B at the (10-12)[1-210] symmetric tilt grain boundary in hcp Ru (one solute atom per 0.69 nm²) was studied in RPBE (remark: the same calculation in r2SCAN missed its lab check), where its segregation energy at the most stable site, relative to an interstitial site in bulk Ru (negative = favorable segregation) equals -0.86 eV.